Computed values

At the HSE level, trigonal CaMgPd<sub>2</sub>Si<sub>2</sub> [P-3m1, trigonal] (uniaxial [11-20] strain of +1%) shows a mean density of states in a window of roughly ±0.2 eV centred on E<sub>F</sub> of 0.317 states/eV per atom. At the HSE12s level, tetragonal Ba<sub>2</sub>Pt<sub>2</sub>Pd<sub>2</sub>Sb<sub>3</sub> [I-4m2, tetragonal] shows a mean density of states in a window of roughly ±0.2 eV centred on E<sub>F</sub> of 0.311 states/eV per atom. At the r2SCAN+D3(BJ) level, monoclinic AlVSe<sub>4</sub> [P2/m, monoclinic] shows a mean density of states in a window of roughly ±0.2 eV centred on E<sub>F</sub> of 0.434 states/eV per atom, a spin polarization ratio near the Fermi energy of 41.05 % and a largest single-site spin moment (m<sub>max</sub>) of 0.937 μB. According to HSE, hexagonal WRuCo [P6<sub>3</sub>/mmc, hexagonal] has a mean density of states in a window of roughly ±0.2 eV centred on E<sub>F</sub> of 0.340 states/eV per atom.